{"compound": "CdI2-type hafnium disulphide", "system": "interstitial B atom", "method": "HSE06", "remark": "a lower state may be missing; this method missed its lab check", "lowest thermodynamically stable charge state [e]": 0.00}
{"compound": "tungsten disilicide", "space_group": "I4/mmm, #139", "system": "free-standing (101) slab, 1.78 nm thick,, 18-atomic-layer slab, Si-terminated on both sides, unrelaxed spacing of 0.99 Å to the subsurface W layer", "method": "PBEsol + non-self-consistent spin-orbit coupling on rescaled r²SCAN geometries", "electronic density of states at the Fermi energy, N(E_F) [states/(eV atom)]": 0.395}
{"compound": "TiSi2(001) (Strukturbericht C54, clean surface)", "system": "surface Ti atom (bonded to H and 8 Si, and to Si of the adsorbate; level with the adsorbate-free surface's top heavy atom) beside intact adsorbed trisilylamine, adsorption density 0.64 nm⁻²", "method": "RPBE ΔSCF on r²SCAN+rVV10 geometries", "remark": "its lab check passed, but had no case like this; the thin slab distorts; the surface is metastable, as it has a lower form; its calibration, in a metal, may not carry over; at best metastable, as a reacted form is lower; a bond of the surface opens", "binding energy E_b of the titanium 2p3/2 level with respect to the Fermi energy after calibration to one experimental line [eV]": 453.83}
{"compound": "Cu3Al", "space_group": "Pmmn", "system": "randomly placed Al atoms on Cu sites, 6.2 per 100 lattice sites, or 8% of the Cu sites", "method": "r²SCAN on PBEsol geometries", "approximate Al share of the projected DOS at the Fermi level [%]": 13, "approximate Cu share of the projected DOS at the Fermi level [%]": 87}
{"compound": "SiO2 glass", "system": "reaction Si-O + H2S → Si-SH + H-O of one molecule with one Si-O bond, lowest identified by screening such bonds", "method": "PBE0-D3(BJ) on r²SCAN+rVV10 geometries", "remark": "the same calculation in r2SCAN+rVV10 missed its lab check on reaction energies; a learned potential made the glass", "energy change on reaction, starting from the free gas and the gas-free glass (negative when favoured) [eV]": -0.14}
{"compound": "dissociation of adsorbed cyclo[C(CHCH)CH(O)CHCHCHCH] into cyclo[C(CHC)CH(O)CHCHCHCH]* and H* on Ru(10-11)", "method": "non-spin-polarized r²SCAN+rVV10//rev-vdW-DF2 in VASP", "remark": "the same calculation in rev-vdW-DF2 missed its lab check; these minima needn't be the lowest", "intrinsic forward barrier from the minimum immediately before the transition state [eV]": 0.448, "barrier of the reverse reaction from the nearest minimum on the product side of the transition state [eV]": 0.792}
{"compound": "180-degree domain wall lying in (010) in ferroelectric Pca21 ZrO2", "system": "wall preserving the tetragonal pattern but offsetting the polar layers by half a cell, Δa/a = 0% and Δb/b = +3% at right angles to the polar axis", "method": "HSE06 on r²SCAN+rVV10 geometries", "remark": "not checked against measurements", "domain wall energy [mJ/m²]": 202.3, "barrier for the whole wall to move one step, with oxygen staying in its cation tetrahedron [mJ/m²]": 62.4}
{"compound": "dinickel silicide", "space_group": "Pnma, #62", "system": "freestanding [010]-oriented nanowire, 0.57 nm in diameter,, modeled as a periodic Ni6Si3 cell of 9 atoms", "method": "r2SCAN", "remark": "another spin state competes", "electronic density of states at the Fermi energy, N(E_F) [states/(eV atom)]": 0.554}